First-principles data

GGA-PBEsol predicts that tetragonal Ta5WMo4 [P4/mmm, tetragonal] has a mean atomic volume of 16.4 Å^3/atom.